We ran transition-state theory on r2SCAN+rVV10 on the reaction O-H* + Ir(acac)3 → O-Ir(acac)2* + Hacac (Ir(acac)3 = tris(acetylacetonato)iridium) at a full inhibitor layer of (dimethylamino)trimethylsilane (bound by SiMe3(NMe2) + H* → SiC3H9* + C2H7N; 2.8 per nm²), less one molecule per cell, on a-SiO2 with a surface OH coverage of 4.1 per nm² (surface cell area 1.45 nm², p = 10 Pa) (remark: not checked against measurements; from a constrained structure, not a true saddle; one patch of a glass that a learned potential made; the slab has a lower form; the top may be a constrained point on the way into the layer; with estimated vibrations) and found that its Arrhenius activation energy of the reaction from the adsorbed state at 250 °C is 1.98 eV, its log10 of the prefactor of the reaction from the adsorbed state in s⁻¹ at 250 °C is 10.5, its log10 k_fwd (k_fwd in s⁻¹, adsorbed reactant) at 250 °C is -8.5, its log10(k_rev/s⁻¹) at 250 °C is 5.1 and its log10 of the reaction probability at 250 °C is -20.8. When the reaction [CH3O3S]* + MoO2Cl2 → Cl* + [CH3O3S]MoO2Cl at a full inhibitor layer of methanesulfonic acid (bound by MeSO3H + OH* → CH3SO3* + H2O; 3.6 per nm²) on a-Al2O3 with a surface OH coverage of 7.2 per nm² (surface cell area 1.11 nm², p = 10 Pa) is calculated with transition-state theory on r2SCAN+rVV10 (remark: not checked against measurements; from a constrained structure, not a true saddle; one patch of a glass that a learned potential made; the slab has a lower form; the true top may be higher; with estimated vibrations), the Arrhenius activation energy of the reaction from the adsorbed state at 400 °C is 1.09 eV, the log10 of the prefactor of the reaction from the adsorbed state in s⁻¹ at 400 °C is 13.2, the log10 k_fwd (k_fwd in s⁻¹, adsorbed reactant) at 400 °C is 5.0 and the log10 of the reaction probability at 400 °C is -6.5. When the reaction C4H10O3P* + H2 → BuPO3H2 + H* at a full inhibitor layer of butylphosphonic acid (bound by BuPO3H2 → PC4H10O3* + ½ H2; 5.4 per nm²) on clean copper (111) surface (surface cell area 1.48 nm², p = 10 Pa) is calculated with transition-state theory on rev-vdW-DF2//r2SCAN+rVV10 (remark: r2SCAN+rVV10 missed its lab check on layers' densities and losses; includes a rearrangement of the surface; other bonds change too; the saddle may be that of another motion; the top comes before the co-reactant splits), the Arrhenius activation energy of the reaction from the adsorbed state at 250 °C is 1.05 eV and the log10 k_fwd (k_fwd in s⁻¹, adsorbed reactant) at 250 °C is -0.8. We ran transition-state theory on HSE06-D3(BJ)//r2SCAN+rVV10 on the reaction Ge-H* + SiH2Cl2 → Ge-Cl* + SiH3Cl on Si0.5Ge0.5(100)-(2×1):H (1 H per dimer atom) (surface cell area 1.22 nm², p = 10 Pa) (remark: r2SCAN+rVV10 missed its lab check on sticking probabilities; one random arrangement of the alloy) and found that its Arrhenius activation energy of the reaction from the adsorbed state at 250 °C is 1.35 eV, its log10 k_fwd (k_fwd in s⁻¹, adsorbed reactant) at 250 °C is -0.7, its log10(k_rev/s⁻¹) at 250 °C is 1.0 and its log10 of the reaction probability at 250 °C is -13.1. When the reaction [C5H9O2]* + Ru(EtCp)2 → EtCp* + [C5H9O2]Ru(EtCp) (Ru(EtCp)2 = bis(ethylcyclopentadienyl)ruthenium) at a full inhibitor layer of pivalic acid (bound by tBuCOOH + NH2* → C5H9O2* + NH3; 3.4 per nm²) on non-crystalline Si3N4 with 4.3 surface NH2 and 4.3 surface NH per square nanometer (surface cell area 1.16 nm², p = 10 Pa) is calculated with transition-state theory on optB88-vdW//r2SCAN+rVV10 (remark: not checked against measurements; from a constrained structure, not a true saddle; its edge-sharing tetrahedra may be unusually reactive; one patch of a glass that a learned potential made; other bonds change too; the slab has a lower form; with estimated vibrations), the Arrhenius activation energy of the reaction from the adsorbed state at 250 °C is 9.13 eV, the log10 k_fwd (k_fwd in s⁻¹, adsorbed reactant) at 250 °C is -75.0 and the log10 of the reaction probability at 250 °C is -86.2. When the reaction Mo(PhEt)2 → C16H19Mo* + H* (by C-H scission, on the surface's metal atoms; Mo(PhEt)2 = bis(ethylbenzene)molybdenum) at a full inhibitor layer of 3-hexyne (bound by hexyne → C6H9* + ½ H2; 2.8 per nm²), less one molecule per cell, on bare TiN(100) (1.78 nm² cell, gas at 10 Pa) is calculated with transition-state theory on rev-vdW-DF2//r2SCAN+rVV10 (remark: not checked against measurements; an unconfirmed saddle; with estimated vibrations), the Arrhenius activation energy of the reaction from the adsorbed state at 250 °C is 1.34 eV and the log10 k_fwd (k_fwd in s⁻¹, adsorbed reactant) at 250 °C is -0.1. We ran transition-state theory on HSE06-D3(BJ)//r2SCAN+rVV10 on the reaction O-H* + SiMe3(NMe2) → O-SiMe3* + HNMe2 (SiMe3(NMe2) = (dimethylamino)trimethylsilane) on (0001) face of 4H-SiC with a single OH on every outermost silicon (surface cell area 0.98 nm², p = 10 Pa) (remark: r2SCAN+rVV10 missed its lab check on sticking probabilities; a higher saddle may lie on the way; on the hexagonally stacked one of this polytype's two terraces) and found that its Arrhenius activation energy of the reaction from the adsorbed state at 250 °C is 1.74 eV, its log10 k_fwd (k_fwd in s⁻¹, adsorbed reactant) at 250 °C is -8.1, its log10(k_rev/s⁻¹) at 250 °C is -8.9 and its log10 of the reaction probability at 250 °C is -20.9. When the reaction C6H6N* + H2 → aniline + H* at a full inhibitor layer of aniline (bound by aniline + OH* → C6H6N* + H2O; 4.2 per nm²) on a-HfO2 with a surface OH coverage of 6.7 per nm² (surface cell area 1.19 nm², p = 10 Pa) is calculated with transition-state theory on HSE06-D3(BJ)//r2SCAN+rVV10 (remark: r2SCAN+rVV10 missed its lab check on layers' densities and losses; a lower path may exist; one patch of a glass that a learned potential made), the Arrhenius activation energy of the reaction from the adsorbed state at 250 °C is 0.99 eV, the log10 k_fwd (k_fwd in s⁻¹, adsorbed reactant) at 250 °C is 2.2, the log10(k_rev/s⁻¹) at 250 °C is 12.8 and the log10 of the reaction probability at 250 °C is -13.1. We ran transition-state theory on optB88-vdW//r2SCAN+rVV10 on the reaction HfCp(NMe2)3 → C11H22HfN3* + H* (by C-H scission; HfCp(NMe2)3 = (cyclopentadienyl)tris(dimethylamido)hafnium) at a full inhibitor layer of iodoethane (bound by EtI → C2H4* + I* + ½ H2; 2.5 per nm²), less one molecule per cell, on clean ruthenium (0001) surface (surface cell area 1.57 nm², p = 10 Pa) (remark: not checked against measurements; with estimated vibrations) and found that its Arrhenius activation energy of the reaction from the adsorbed state at 250 °C is 0.88 eV, its log10 k_fwd (k_fwd in s⁻¹, adsorbed reactant) at 250 °C is 4.6, its log10(k_rev/s⁻¹) at 250 °C is 7.4 and its log10 of the reaction probability at 250 °C is -1.0. When the reaction O-H* + Ru(tmm)(CO)3 → O-Ru(CO)3(tmm·H)* (Ru(tmm)(CO)3 = tricarbonyl(trimethylenemethane)ruthenium) at a full inhibitor layer of aniline (bound by aniline + OH* → C6H6N* + H2O; 2.7 per nm²) on a-TiO2 with a surface OH coverage of 4.1 per nm² (surface cell area 1.46 nm², p = 10 Pa) is calculated with transition-state theory on rev-vdW-DF2//r2SCAN+rVV10 (remark: not checked against measurements; an unconfirmed saddle; one patch of a glass that a learned potential made; with estimated vibrations), the Arrhenius activation energy of the reaction from the adsorbed state at 250 °C is 1.55 eV, the log10 k_fwd (k_fwd in s⁻¹, adsorbed reactant) at 250 °C is -2.4 and the log10 of the reaction probability at 250 °C is -13.4. When the reaction [CH3O3S]* + Mo(CO)6 → [CH3O3S]Mo(CO)5* + CO at a full inhibitor layer of methanesulfonic acid (bound by MeSO3H → CH3SO3* + ½ H2; 6.1 per nm²), less one molecule per cell, on bare W(110) (1.48 nm² cell, gas at 10 Pa) is calculated with transition-state theory on rev-vdW-DF2//r2SCAN+rVV10 (remark: not checked against measurements; with estimated vibrations), the Arrhenius activation energy of the reaction from the adsorbed state at 250 °C is 1.30 eV, the log10 k_fwd (k_fwd in s⁻¹, adsorbed reactant) at 250 °C is -2.5, the log10(k_rev/s⁻¹) at 250 °C is 4.5 and the log10 of the reaction probability at 250 °C is -17.0. We ran transition-state theory on optB88-vdW//r2SCAN+rVV10 on the reaction Ru(EtCp)2 → C14H17Ru* + H* (by C-H scission; Ru(EtCp)2 = bis(ethylcyclopentadienyl)ruthenium) at a full inhibitor layer of (dimethylamino)trimethylsilane (bound by SiMe3(NMe2) → SiC5H14N* + ½ H2; 2.0 per nm²) on clean cobalt (0001) surface (surface cell area 1.47 nm², p = 10 Pa) (remark: not checked against measurements; the inhibitors move aside, over an unknown barrier; with estimated vibrations) and found that its Arrhenius activation energy of the reaction from the adsorbed state at 250 °C is 0.98 eV, its log10 k_fwd (k_fwd in s⁻¹, adsorbed reactant) at 250 °C is 3.7, its log10(k_rev/s⁻¹) at 250 °C is 8.1 and its log10 of the reaction probability at 250 °C is -5.0. We ran transition-state theory on HSE06-D3(BJ)//r2SCAN+rVV10 on the reaction Si-H* + Si3H8 → Si-SiH3* + SiH3(SiH3) on Si(100)-(2×1):H with one H per dimer atom (surface cell area 1.18 nm², p = 10 Pa) (remark: r2SCAN+rVV10 missed its lab check on sticking probabilities) and found that its Arrhenius activation energy of the reaction from the adsorbed state at 250 °C is 2.20 eV, its log10 k_fwd (k_fwd in s⁻¹, adsorbed reactant) at 250 °C is -8.5, its log10(k_rev/s⁻¹) at 250 °C is -9.1 and its log10 of the reaction probability at 250 °C is -20.1.